Computed values

TaAu (space group P21/m), on the lattice of VAu / BEEF-vdW (remark: doubtful) / density of states within about 0.2 eV of the Fermi level 0.698 states/eV per atom
Al4Sr (space group I4/mmm, tetragonal) / DFT-LDA (remark: doubtful) / density of states within about 0.2 eV of the Fermi level 0.239 states/eV per atom
Ta2ZrC (space group P63/mmc, hexagonal), keeping the ZrW2C lattice / HSE12s+SOC / density of states within about 0.2 eV of the Fermi level 0.688 states/eV per atom
Sn2AgNi2Pd (space group Cmmm, orthorhombic) / r2SCAN+SOC / density of states within about 0.2 eV of the Fermi level 0.490 states/eV per atom
NbPd2 (space group Immm), at 2 GPa / hybrid DFT (HSE06) / density of states within about 0.2 eV of the Fermi level 0.479 states/eV per atom / mean Fermi velocity 6.836 10⁵ m/s
Al4Ni3Fe (space group P4/mmm, tetragonal), +2.4% equibiaxial strain in (100) / DFT-LDA / density of states within about 0.2 eV of the Fermi level 0.604 states/eV per atom
InGe (space group P4/mmm, tetragonal) / DFT (PBEsol) / density of states within about 0.2 eV of the Fermi level 0.488 states/eV per atom / mean Fermi velocity 12.18 10⁵ m/s
Zn3NbMg2 (space group P4/mmm, tetragonal) / DFT (PBEsol) / density of states within about 0.2 eV of the Fermi level 0.409 states/eV per atom / Drude plasma energy (mean over directions) 5.352 eV / Drude plasma energy (in the basal plane) 5.724 eV / Drude plasma energy (along c) 4.516 eV / resistivity times mean free path, ρλ (mean over directions) 11.79 10⁻¹⁶ Ω m² / resistivity times mean free path, ρλ (in the basal plane) 10.57 10⁻¹⁶ Ω m²